{"compound": "Sr2NH", "space_group": "R-3m", "system": "(10-10) surface, 5.4 Å film", "method": "HSE06", "remark": "doubtful: it includes the strain energy of another functional's geometry", "surface energy [J/m²]": 0.91}
{"compound": "ReRb2I6", "space_group": "Fm-3m", "system": "(111) surface, thickness t = 6.5 Å", "method": "r²SCAN+SOC", "remark": "not the ground state; doubtful: it includes the strain energy of another functional's geometry", "surface energy [J/m²]": 0.06}
{"compound": "Zr3Ti2TaN6", "space_group": "C2/m", "system": "(010) surface, 14.0 Å film", "method": "PET-OMAD-S (machine-learned potential)", "surface energy [J/m²]": 2.59}
{"compound": "RuTi3", "space_group": "Immm", "system": "(010) surface, thickness t = 13.3 Å", "method": "r²SCAN+SOC", "remark": "doubtful: it includes the strain energy of another functional's geometry", "surface energy [J/m²]": 2.22}
{"compound": "Cu2PdPt8", "space_group": "C2/m", "system": "(100) surface, thickness t = 13.4 Å", "method": "PBEsol", "surface energy [J/m²]": 2.17}
{"compound": "YTiIr2Al", "space_group": "I-4m2", "system": "(100) surface, 6.0 Å film", "method": "SOGGA", "surface energy [J/m²]": 1.87}
{"compound": "Pd7Pt2", "space_group": "P-31m", "system": "(11-20) surface, thickness t = 7.1 Å", "method": "PBEsol", "surface energy [J/m²]": 1.99}
{"compound": "AuAgRb2H6", "space_group": "I4/mmm", "system": "(100) surface, thickness t = 11.7 Å", "method": "HISS", "remark": "doubtful: it includes the strain energy of another functional's geometry", "surface energy [J/m²]": 0.15}
{"compound": "ZnInF6", "space_group": "R-3", "system": "(11-20) surface, 10.5 Å film", "method": "LDA", "remark": "doubtful: it includes the strain energy of another functional's geometry", "surface energy [J/m²]": 0.68}
{"compound": "Pb3Se2Te", "space_group": "P-3m1", "system": "(10-10) surface, thickness t = 11.4 Å", "method": "PBEsol", "surface energy [J/m²]": 0.44}
{"compound": "Al2ScYN4", "space_group": "R3m", "system": "(11-20) surface, thickness t = 7.8 Å", "method": "HISS", "remark": "doubtful: it includes the strain energy of another functional's geometry", "surface energy [J/m²]": 2.35}
{"compound": "InCdAgS3", "space_group": "Cm", "system": "(010) surface, thickness t = 4.1 Å", "method": "HSE06", "surface energy [J/m²]": 0.30}
{"compound": "Zn3Rh4Sb", "space_group": "I4/mmm", "system": "(100) surface, thickness t = 6.5 Å", "method": "LDA", "remark": "doubtful: it includes the strain energy of another functional's geometry", "surface energy [J/m²]": 2.04}
{"compound": "AlIn2PAs2", "space_group": "P-3m1", "system": "(10-10) surface, thickness t = 13.4 Å", "method": "r²SCAN", "surface energy [J/m²]": 0.51}
{"compound": "Ru2ZrSi2", "space_group": "I4/mmm", "system": "(100) surface, thickness t = 4.1 Å", "method": "HISS", "remark": "doubtful: it includes the strain energy of another functional's geometry", "surface energy [J/m²]": 2.72}
{"compound": "La3B4", "space_group": "Immm", "system": "(100) surface, thickness t = 7.9 Å", "method": "HISS", "remark": "doubtful: it includes the strain energy of another functional's geometry", "surface energy [J/m²]": 1.45}